Computed values

low-density amorphous InGaZnO4 (5.24 g/cm³), O atom (bonded to 2 In and 1 Zn; 3.99 Å from the defect) at interstitial H (charge +1; as a hydroxyl; nearest metals Ga at 2.3 Å, Zn at 2.6 Å, Zn at 2.8 Å, Ga at 3.3 Å and In at 3.5 Å) by LAK on r2SCAN geometries (remark: such values missed their lab check; a learned potential made the glass) -> quadrupole coupling C_Q of ¹⁷O 4.67 MHz